Simulation summary

[HSE] LiNH3I (Cmc2_1): computed VBM–CBM gap = 5.20 eV
[r2SCAN+rVV10] Li3TlCl6 (C2): computed VBM–CBM gap = 2.68 eV
[r²SCAN] Ta7Zn4Li5O24 (R3): computed VBM–CBM gap = 3.57 eV
[GW (G0W0@r2SCAN)] ordered In0.25Ga0.75Se0.5S0.5 (P3m1), start: r²SCAN: computed VBM–CBM gap = 2.09 eV
[HSE] CuP4S3I (P-1): computed VBM–CBM gap = 2.69 eV
[HSE] SnIn2K2O6 (C2/m): computed VBM–CBM gap = 3.86 eV
[r²SCAN] TlPdLa (P-62m): computed VBM–CBM gap = 0.00 eV
[HSE] ordered CuAs1.5P0.5 (P-1): computed VBM–CBM gap = 1.19 eV
[r²SCAN] RuSc3 (I-42m): computed VBM–CBM gap = 0.00 eV
[HSE] KNaCl2 (I41/amd): computed VBM–CBM gap = 6.45 eV
[HSE] TaK3Te2Se2 (Fmm2): computed VBM–CBM gap = 2.23 eV
[HSE] NbKO3 (Pm-3m): computed VBM–CBM gap = 2.83 eV